[LAK on r2SCAN geometries] amorphous ternary oxide containing indium and zinc in a mole ratio of 2 to 1, Zn atom (bonded to 4 O; 3.90 Å from the defect) at an O vacancy holding two H (charge 0; as two H on metals; the missing O was bonded to 4 In; nearest metals In at 1.7 Å, In at 2.4 Å, In at 2.4 Å, In at 2.8 Å and Zn at 3.7 Å) (remark: such values missed their lab check; a learned potential made the glass; includes a lasting rearrangement of the glass): quadrupole coupling C_Q of ⁶⁷Zn = -14.3 MHz
[PBEsol on r2SCAN geometries] uncovered W(100) substrate, one impact of a neutral 15 eV He atom, 0 K slab, normal-incidence trajectory whose line lies 1.21 Å and 1.58 Å from two W atoms at the top (remark: not checked against measurements; one trajectory, not a mean; too near zero to tell its sign): lasting energy change (of the relaxed slab and whatever left it, at rest, over the untouched slab and the free projectile) = -0.11 eV
[HSE06 on r2SCAN geometries] amorphous ternary oxide containing indium and zinc in a mole ratio of 1 to 2, O atom (bonded to 2 In and 2 Zn; 2.69 Å from the defect) at interstitial H (charge -1; as a hydroxyl; nearest metals Zn at 2.2 Å, In at 2.5 Å, Zn at 2.5 Å, Zn at 2.6 Å and Zn at 2.7 Å) (remark: such values missed their lab check; a learned potential made the glass; it may ionize in a larger cell; metals trap two of the electrons, and in HSE06 such forms are almost never as stable as charge +1; includes a lasting rearrangement of the glass): quadrupole coupling C_Q of ¹⁷O = 2.49 MHz
[r2SCAN+rVV10] one Br atom on free-standing monolayer h-BN with a single B vacancy whose 3 rim atoms are replaced by O (remark: bonds of the sheet break open; the atom probably desorbs more easily than it passes): zero-point correction to the barrier to pass through the sheet from where it lands = 0.02 eV
[HISS] an O vacancy near the interface of amorphous SiO2 on β-Ga2O3(-201), 3.1 Å into the amorphous SiO2 from interface 2, at a site bonded to 2 Si (remark: one site in one model; includes a wider rearrangement of the stack; its rebonding leaves an atom further out short of a bond; not converged with the cell's size; the same calculation in HSE06 missed its lab check): transition level above valence band of β-Ga2O3 (+2/0) = 3.64 eV
[HSE] zinc blende AsGa (F-43m, No. 216), gallium-hydrogen pair (Ga_As–H_i), charge 0, spin 1/2, about Cs symmetry, nucleus: As with 4 Ga at 2.43 to 2.46 Å, 3.87 Å from the atom with the most spin: quadrupole coupling eQVzz/h of ⁷⁵As = 17.3 MHz, field-gradient asymmetry η = 0.04, net spin on the atom (in its Voronoi cell) = 0.062 electrons, net s spin on the atom (in its PAW sphere) = 0.002 electrons, net p spin on the atom (in its PAW sphere) = 0.033 electrons, net d spin on the atom (in its PAW sphere) = 0.001 electrons
[r2SCAN+rVV10] hydrogenated amorphous silicon-carbon alloy (a-SiC:H) with 42 at.% H (model composition Si40C44H60), reaction Si-H + CH3OH → Si-OCH3 + H2 of one molecule with one Si-H bond, at one 1.49 Å bond picked as typical, with the attacked Si bonded to 1 H and 3 C, and the leaving H to 1 Si, with the molecule beside it, before it reacts (remark: the glass is a bond-switching model): distance from the attacked Si to the leaving H = 1.50 Å, distance from the attacked Si to the molecule's O = 3.31 Å, distance from the molecule's O to the transferred H = 0.97 Å, distance from the leaving H to the transferred H = 2.06 Å
[PBEsol + Landauer transport] hcp-Ru Σ7 (0001) twist GB with Zn at the boundary, substitutional at Ru site, 2.26 solute atoms/nm² (remark: the same calculation in r2SCAN missed its lab check on pure metals' clean boundaries; the solute changed the boundary's structure; may not be converged): specific resistance added to the clean boundary's = 0.226 fΩ m², specific resistance = 0.851 fΩ m², mean electron reflection probability = 58.8 %, Landauer conductance per area = 0.6907 ×10¹⁵ S/m²
[TASK] missing O atom with Se added, near the boundary of amorphous SiO2 on amorphous InGaZnO4, a-InGaZnO4 side of interface 1, d = 1.3 Å (remark: one site in one model; one charge is only metastable; the glass itself may hold the carrier; the passivant doesn't stay bonded at the defect; includes a wider rearrangement of the stack; an unsure charge correction; the same calculation in HSE06 missed its lab check): transition level above valence band of amorphous InGaZnO4 (+5/+4) = -0.20 eV
[r2SCAN+rVV10] shorted capacitor with a tetragonal PbTiO3 (001) ferroelectric layer (P4mm) on SrRuO3(001) and under SrMoO3(001), each electrode SrO-terminated at the film, 17 cation planes thick, ending in TiO2, cubic perovskite SrRuO3 and cubic perovskite SrMoO3 strained to fit the film, abrupt single-domain model, polarized away from the top interface, planes counted from the interface that the polarization points away from (remark: not checked against measurements): density of states at the Fermi level in cation plane 1 = 0.0095 per eV per cation, density of states at the Fermi level in cation plane 2 = 0.00054 per eV per cation, density of states at the Fermi level in cation plane 3 = 0.00019 per eV per cation, density of states at the Fermi level in cation plane 4 = 1.8e-05 per eV per cation, density of states at the Fermi level in cation plane 5 = 7.9e-06 per eV per cation, density of states at the Fermi level in cation plane 6 = 3.2e-06 per eV per cation
[RPBE//rev-vdW-DF2] reaction MoCp2Cl2* + Zn* → MoCp2Cl* + ZnCl* on Mo(110) precovered with 14.3 Zn per nm², surface cell area 1.75 nm² (remark: the path may rise further; only an estimate, as no saddle converged): activation barrier from the separately adsorbed reactants = 0.25 eV
[HSE06 on r2SCAN+rVV10 geometries] (Ca, Si)-codoped w-AlN with Ca on 16.7% and Si on 16.7% of cation sites, (0001) film, -2% biaxial strain, Al32Ca8Si8N48 SQS cell, homogeneous polarization switching via the h-BN-like structure: calculated band gap (at the transition state) = 2.4 eV
[r2SCAN+rVV10] shorted PbZr0.5Ti0.5O3-based FeCAP (P4mm phase, (001) orientation) with Al(001) electrodes, 16 cation planes thick, ending in (Zr,Ti)O2 below and PbO above, ordered alloy, fcc Al strained to fit the film, abrupt single-domain model, polarized away from the top interface, planes counted from the interface that the polarization points away from (remark: not checked against measurements): mean cation Bader charge in cation plane 7 = 1.40 e, mean cation Bader charge in cation plane 8 = 2.46 e, mean cation Bader charge in cation plane 9 = 1.40 e, mean cation Bader charge in cation plane 10 = 2.46 e, mean cation Bader charge in cation plane 11 = 1.40 e, mean cation Bader charge in cation plane 12 = 2.46 e
[harmonic transition-state theory on optB88-vdW//rev-vdW-DF2] Mo(NH)Br4* → Mo(HBr)NBr3* on the Mo/N-terminated β-Mo2N(001) surface (remark: the same calculation in rev-vdW-DF2 missed its lab check on barriers; no saddle was found on the path): log10 of the forward rate constant in s⁻¹ (200 °C) = -1.9, log10 of the forward rate constant in s⁻¹ (300 °C) = 1.1, log10 of the forward rate constant in s⁻¹ (400 °C) = 3.2, log10 of the backward rate constant in s⁻¹ (300 °C) = 10.6
[ωB97M-V/SMD//B3LYP-D4 with no outer waters] [Si(C2O4)3]2− in water, octahedral, singlet, ligand bound by 6 carboxyl O; ligand, in any protonation state: oxalate: Wiberg bond order from Si to the ligand's carboxyl O = 0.49
[r²SCAN] a-In–Ga–Zn–O with cation ratio In:Ga:Zn = 3:1:1, O atom (bonded to 2 In and 2 Ga; 3.80 Å from the defect) at interstitial H (charge -1; as H on metal; nearest metals Zn at 1.7 Å, In at 1.8 Å, Zn at 2.8 Å, Ga at 3.1 Å and In at 3.2 Å) (remark: such values missed their lab check; a learned potential made the glass; usually not the lowest form at this charge): quadrupole coupling C_Q of ¹⁷O = 4.51 MHz, field-gradient asymmetry η = 0.44